Task: estimate the vdW-DF3-opt1 result for monoclinic HfZr<sub>2</sub>S<sub>4</sub>Se<sub>2</sub> (space group Cm, No. 8).
Answer: E<sub>mix</sub> (ref. Hf<sub>3</sub>S<sub>4</sub>Se<sub>2</sub> and Zr<sub>3</sub>S<sub>4</sub>Se<sub>2</sub>, both P31m) 0.398 meV/atom